Computed values

formula & symmetry & method & remark & result \\
\hline
Bi$_2$YBa$_2$ & Ibam, orthorhombic & r2SCAN+rVV10 & - & E$_{form}$ -1.00 eV/atom \\
ordered BiSb$_{0.5}$As$_{0.5}$ & R$\bar{3}$m, rhombohedral & r2SCAN+rVV10 & - & bismuth 6s occupation number per atom 1.9; centroid of the occupied Bi 6s PDOS (E$_F$ = 0) -10.87 eV; bismuth 6p occupation number per atom 2.7; centroid of the occupied Bi 6p PDOS (E$_F$ = 0) -3.38 eV; antimony 5s occupation number per atom 1.7; centroid of the occupied Sb 5s PDOS (E$_F$ = 0) -8.94 eV \\
Bi$_4$Ca$_{10}$O$_3$ & I4/mmm, tetragonal & r2SCAN+rVV10 & - & 3d-projected local density of states at the Fermi level per eV per calcium atom 0.53; 6s-projected local density of states at the Fermi level per eV per bismuth atom 0.021; 6p-projected local density of states at the Fermi level per eV per bismuth atom 0.039; 2p-projected local density of states at the Fermi level per eV per oxygen atom 0.019 \\
NpRh3Zn2 & P-3m1 & DFT-r2SCAN & - & m(Np) 3.04 μ_B \\
CsCoFe2Cl8 & P-1 & r2SCAN+U+rVV10 & - & cesium 5p occupation number per atom 6.0; centroid of the occupied Cs 5p PDOS (E$_F$ = 0) -7.42 eV; cobalt 3d occupation number per atom 7.2; centroid of the occupied Co 3d PDOS (E$_F$ = 0) -4.26 eV; iron 3d occupation number per atom 6.0; centroid of the occupied Fe 3d PDOS (E$_F$ = 0) -5.50 eV \\
Pd$_3$CuSe$_6$ & R3, rhombohedral & DFT-r2SCAN & metallic, and in good metals electrons carry most of the heat & bulk-to-shear modulus ratio 3.91; longitudinal acoustic velocity 4.27 km/s; sound velocity v$_T$ (shear mode) 1.86 km/s; average speed of sound 2.10 km/s; Debye temp. 231 K; κ$_{min}$ 0.60 W/mK \\
C$_{17}$H$_{16}$AgClN$_2$ & P$\bar{1}$, triclinic & r2SCAN+rVV10 & - & mean atomic volume 10.0 Å3/atom \\
Ga$_2$Pd$_2$Hf & Pmmn, orthorhombic & DFT-r2SCAN & - & optical absorption per unit volume of a small spherical particle in water between 400 and 700 nm 18 μm²/μm³; optical absorption per unit volume of a small spherical particle in water between 700 and 1350 nm 5.5 μm²/μm³ \\
Pd$_5$CaP & P4/mmm, tetragonal & DFT-r2SCAN & - & Pd–P nearest-neighbor distance 2.42 Å; Ca–Pd nearest-neighbor distance 2.81 Å \\
CrSr$_2$O$_5$ & C2/m, monoclinic & r2SCAN shifted to the HSE06 gap & - & long-wavelength limit of the optical refractive index n$_∞$ 2.02; ε$_{inf}$ 4.08; RI at 589 nm 2.23; optical anisotropy Δn in the long-wavelength limit 0.058; optical birefringence at 589 nm 0.095; photon energy at which the direct absorption coefficient reaches 1 μm⁻¹ 2.17 eV \\
antiperovskite InTi$_3$C & Pm$\bar{3}$m, cubic & DFT-r2SCAN & metallic, and in good metals electrons carry most of the heat & κ$_e$ (Wiedemann–Franz, 300 K) 17 W/mK; bulk-to-shear modulus ratio 1.60; longitudinal acoustic velocity 6.97 km/s; sound velocity v$_T$ (shear mode) 4.07 km/s; average speed of sound 4.52 km/s; Debye temp. 543 K; κ$_{min}$ 1.4 W/mK \\
Au$_6$RhMg$_2$ & C2/m, monoclinic & DFT-r2SCAN & - & 11 component of the elastic stiffness tensor in Voigt notation 169 GPa; 12 component of the elastic stiffness tensor in Voigt notation 124 GPa; 13 component of the elastic stiffness tensor in Voigt notation 112 GPa; 22 component of the elastic stiffness tensor in Voigt notation 163 GPa; 23 component of the elastic stiffness tensor in Voigt notation 114 GPa; 33 component of the elastic stiffness tensor in Voigt notation 175 GPa \\
Zn2P2O7 & P-1 & DFT-r2SCAN & - & zinc 3d occupation number per atom 10; occupied Zn 3d band centre relative to the VBM -4.02 eV; phosphorus 3p occupation number per atom 1.1; occupied P 3p band centre relative to the VBM -5.84 eV; oxygen 2p occupation number per atom 5.1; occupied O 2p band centre relative to the VBM -3.35 eV \\
Sc$_6$P$_2$O & P2$_1$/c, monoclinic & DFT-r2SCAN & - & 46 component of the elastic stiffness tensor in Voigt notation -1.2 GPa \\
C$_{20}$H$_{20}$N$_{10}$NiO$_2$S$_4$ & P$\bar{1}$, triclinic & r2SCAN+rVV10 & - & average Bader volume of Ni 13.2 Å³; average Bader volume of C 8.6 Å³; average Bader volume of O 17.1 Å³; average Bader volume of N 15.1 Å³; average Bader volume of H 4.4 Å³; average Bader volume of S 26.9 Å³ \\
CuPd$_3$Sr$_2$Ge$_4$ & P$\bar{4}$m2, tetragonal & DFT-r2SCAN & - & resistivity–mean free path product along the worst axis 36.9 ×10⁻¹⁶ Ω m² \\
AgTcF5 & C2/c & DFT-r2SCAN & - & mean atomic volume 15.6 Å3/atom \\
AlScO$_3$ perovskite & Pnma, orthorhombic & DFT-r2SCAN & - & abs(C$_Q$) for Al 2.21 MHz; highest nuclear quadrupole resonance frequency of aluminum 0.639 MHz \\
MgYB$_5$O$_{10}$ & P2$_1$/c, monoclinic & DFT-r2SCAN & - & r2SCAN band gap before spin-orbit correction 6.76 eV \\
AuAg$_2$Sr$_3$Ba$_3$ & P$\bar{6}$2m, hexagonal & DFT-r2SCAN & - & net spin moment with SOC 1.05 μB per formula unit \\
SnTmRbBr$_6$ & P312, trigonal & DFT-HSE06 & 4f levels left out & theoretical minimum direct band gap 4.26 eV; theoretical E$_g$ (with SOC) 4.01 eV; theoretical lowest direct energy gap with spin–orbit effects 4.01 eV \\
Zn$_2$LaBaSi$_2$ & P$\bar{3}$m1, trigonal & DFT-r2SCAN & - & intraband plasma frequency 2.44 eV; RMS Fermi velocity 3.06 ×10⁵ m/s; ρ$_0$ × λ 27.6 ×10⁻¹⁶ Ω m²; ħω_p,min 1.14 eV; highest plasma frequency ω$_p$ in any direction 2.88 eV; best-axis ρλ 20.7 ×10⁻¹⁶ Ω m² \\
C$_8$H$_{12}$Br$_2$Se & C2/c, monoclinic & r2SCAN+rVV10 & - & occupied Br 4p band centre relative to the VBM -2.53 eV \\
ZrCs$_2$Te$_3$ & Cmcm, orthorhombic & r2SCAN+rVV10 & - & Zr–Te nearest-neighbor distance 2.70 Å; Cs–Te nearest-neighbor distance 3.79 Å \\
Pt$_3$Rh$_5$ & P4/mmm, tetragonal & DFT-r2SCAN & - & optical reflectivity R at 450 nm 76 %; optical reflectivity R at 550 nm 81 %; optical reflectivity R at 633 nm 80 %; optical reflectivity R at 650 nm 80 % \\
BiDy$_2$O$_2$ & I4/mmm, tetragonal & DFT-r2SCAN & - & optical absorption per unit volume of a small spherical particle in water between 400 and 700 nm 28 μm²/μm³; optical absorption per unit volume of a small spherical particle in water between 700 and 1350 nm 2.8 μm²/μm³ \\
Rh$_7$La$_4$P$_6$ & Im$\bar{3}$m, cubic & DFT-r2SCAN & - & optical reflectivity R at 450 nm 35 %; optical reflectivity R at 550 nm 44 %; optical reflectivity R at 633 nm 56 %; optical reflectivity R at 650 nm 56 % \\
YAgRbBr$_6$ & C2, monoclinic & r2SCAN+rVV10 & - & theoretical energy gap 0.46 eV \\
WCo2Ru & P4/mmm & DFT-r2SCAN & - & incompressibility 245 GPa \\
SnPtCa & Pnma, orthorhombic & DFT-r2SCAN & - & main component V$_{zz}$ of the EFG tensor at Ca 1.15 ×10²¹ V/m²; η$_Q$(Ca) 0.28; abs(C$_Q$) for Ca 1.14 MHz; highest nuclear quadrupole resonance frequency of calcium 0.242 MHz; main component V$_{zz}$ of the EFG tensor at Sn 11.4 ×10²¹ V/m²; η$_Q$(Sn) 0.36 \\
Sc2ZrNi4Ge2Si2 & Immm & DFT-r2SCAN & - & optical reflectivity R at 450 nm 44 %; optical reflectivity R at 550 nm 51 %; optical reflectivity R at 633 nm 51 %; optical reflectivity R at 650 nm 51 % \\
Bi$_5$MnPr$_3$ & P6$_3$/mcm, hexagonal & r2SCAN+rVV10 & - & μ_Mn (excl. 4f moments) 4.17 μ_B \\